Calculated properties

InB4NAs4 (R3m) (-2.4% biaxial strain parallel to (10-10)) was studied in PBEsol, where its minimum optical phonon frequency ω_min at the Γ point (imaginary modes negative) equals 60.16 cm⁻¹.
Within HLE17, Tl2PdO2 (Cmc21) is found to have a computed lowest direct bandgap of 1.187 eV.
Within PET-MAD-S 1.6 (machine-learned potential), WTi3CN (Amm2) is found to have a heat of formation of -0.93 eV per atom.
Mo4GeSn3 (P-43m) was studied in PBEsol, where its minimum optical phonon frequency ω_min at the Γ point (imaginary modes negative) equals -58.07 cm⁻¹.
TaNi5 (F-43m) (-2.4% [111] uniaxial strain) was studied in PET-MAD-S 1.6 (machine-learned potential), where its minimum optical phonon frequency ω_min at the Γ point (imaginary modes negative) equals 97.28 cm⁻¹.
Within LDA, RbIrS2 (R-3m) (fixed CsIrS2 cell) is found to have a computed band gap Eg of 0.93 eV.
Within r2SCAN, OsGaTl (I4mm) (fixed OsGaAl cell) is found to have a computed band gap Eg of 0.00 eV.
ordered Mg0.5Cd0.5Se0.5Te0.5 (R3m) (fixed MgZnSeTe cell) was studied in PBEsol+D3(BJ), where its computed band gap Eg equals 1.18 eV.
LaCr2Si2C (P4/mmm) (-0.5% uniaxial strain along [001]) was studied in r2SCAN, where its average Poisson strain equals 0.078 %.
Within PBEsol, BeZnSeTe (P3m1) is found to have a me* of 0.15 m_0.
Within HSE06, RhAsS (P213) is found to have a computed lowest direct bandgap of 2.278 eV.
ordered In0.2Al0.8N (R-3m) (+1.6% biaxial strain parallel to (0001)) was studied in PBEsol, where its volume equals 9.4 A^3/atom.
RhIr7 (Fm-3m) was studied in PBEsol, where its electronic DOS in a window of about ±0.2 eV centered on the Fermi energy equals 0.952 states/eV per atom, its arithmetic mean of the Voigt and Reuss shear moduli equals 237.0 GPa, its E_VRH equals 587.9 GPa, its elastic stiffness coefficient c11 equals 630.2 GPa, its elastic stiffness coefficient c12 equals 250.5 GPa and its elastic stiffness coefficient c44 equals 274.9 GPa.
Within PBEsol, Lu5TlWO12 (P1) (remark: doubtful) is found to have a directionally averaged hole effective mass (harmonic mean) of 1.523 m_0.
AgBiSeF2 (Cmcm) was studied in PBEsol, where its directionally averaged hole effective mass (harmonic mean) equals 0.458 m_0 and its maximum phonon frequency at Γ (simulation cell) equals 366.2 cm⁻¹.
ferroelectric lithium metatantalate (R3c) (+1.5% [0001] uniaxial strain) was studied in r2SCAN (remark: without LO-TO splitting), where its top zone-centre optical mode equals 911 cm⁻¹.
Within r2SCAN, TiTaMoAl (F-43m) is found to have a volume of 16.3 A^3/atom.
Nb2Co3Rh3 (Fmmm) was studied in AM05, where its computed band gap Eg equals 0.00 eV.
Within HSE06, Ti4IrPd (P4/mmm) is found to have an electronic DOS in a window of about ±0.2 eV centered on the Fermi energy of 0.381 states/eV per atom.
ZnTa3B8 (P6/mmm) was studied in SevenNet-0 (machine-learned potential), where its minimum optical phonon frequency ω_min at the Γ point (imaginary modes negative) equals -116.6 cm⁻¹.
Within PET-OMat-S (machine-learned potential), LiLu2RuO6 (P21/c) (-0.8% [010] uniaxial strain) is found to have a minimum optical phonon frequency ω_min at the Γ point (imaginary modes negative) of 58.43 cm⁻¹.
Ba2PdGe (R3m) was studied in PBEsol, where its minimum optical phonon frequency ω_min at the Γ point (imaginary modes negative) equals 57.90 cm⁻¹, its phonon-limited in-plane resistivity ρab at 300 K equals 46.96 μΩ cm, its phonon-induced electrical resistivity in the c direction at 300 K equals 161.5 μΩ cm, its λep equals 0.222 and its electron MFP at 300 K equals 7.623 nm.
ZnZrPbO5 (P-1) was studied in SevenNet-0 (machine-learned potential), where its K0 equals 128 GPa.
Within r2SCAN+SOC, Ba3BN3 (P4/mmm) is found to have a heat of formation of -1.01 eV per atom.